First-principles data

Task: estimate the BEEF-vdW result for Zn₄MoZr (space group F4̄3m, no. 216) (remark: doubtful: the average over energy may be far from the value at the Fermi level itself, and can even change the other way).
Answer: density of states within about 0.4 eV of the Fermi level 0.692 states/eV per atom